A neutral Sb vacancy in Al7As5Sb2 (space group I-4m2) (28-atom cell) was studied in r2SCAN, where its average nearest-neighbor outward relaxation at the defect site equals -0.296 Å and its maximum host-atom displacement equals 0.314 Å. Within r2SCAN, neutral Au(Zn) in RuAuZn2 (space group P4/mmm) (32-atom cell) is found to have an average nearest-neighbor outward relaxation at the defect site of 0.038 Å and a maximum host-atom displacement of 0.064 Å. Within PBEsol, neutral v(Pt) (next to 8 Pt and 4 W) in WPt6Ni (space group P4/mmm) (32-atom cell) is found to have an average nearest-neighbor outward relaxation at the defect site of -0.069 Å and a maximum host-atom displacement of 0.087 Å. Within r2SCAN, neutral v(Ga) (site 3 of 6) in Ga6AlP6As (space group R3m) (42-atom cell) is found to have an average nearest-neighbor outward relaxation at the defect site of -0.176 Å and a maximum host-atom displacement of 0.307 Å. Neutral v(Ni) (7-fold site) in ZrNi3Ge2 (space group P6_3/mmc) (36-atom cell) was studied in r2SCAN, where its average nearest-neighbor outward relaxation at the defect site equals -0.111 Å and its maximum host-atom displacement equals 0.170 Å. Neutral Sb(P) (site 3 of 3) in Al2B2P3Sb (space group R3m) (32-atom cell) was studied in r2SCAN, where its average nearest-neighbor outward relaxation at the defect site equals 0.240 Å and its maximum host-atom displacement equals 0.240 Å. Neutral Se(Te) (site 1 of 4) in Pb4Sn4Se3Te5 (space group Cm) (32-atom cell) was studied in r2SCAN, where its average nearest-neighbor outward relaxation at the defect site equals -0.082 Å and its maximum host-atom displacement equals 0.150 Å. Within HSE06, a neutral S-on-Se antisite (site 2 of 2) in Cd7S4Se2Te (space group R3m) (42-atom cell) is found to have an average nearest-neighbor outward relaxation at the defect site of -0.085 Å and a maximum host-atom displacement of 0.089 Å. Neutral v(Sc) in ScNi4Cu (space group F-43m) (24-atom cell) was studied in r2SCAN, where its average nearest-neighbor outward relaxation at the defect site equals -0.028 Å and its maximum host-atom displacement equals 0.067 Å. A neutral Y vacancy in Mg3Y3PtCuZn (space group P3) (27-atom cell) was studied in r2SCAN, where its average nearest-neighbor outward relaxation at the defect site equals -0.049 Å and its maximum host-atom displacement equals 0.343 Å. Neutral Al(In) (13-fold site) in In2Al (space group Fddd) (36-atom cell) was studied in r2SCAN, where its average nearest-neighbor outward relaxation at the defect site equals -0.065 Å and its maximum host-atom displacement equals 0.246 Å. Within r2SCAN, neutral v(As) (site 5 of 5) in Mo4P3As5 (space group Cm) (36-atom cell) is found to have an average nearest-neighbor outward relaxation at the defect site of -0.013 Å and a maximum host-atom displacement of 0.184 Å.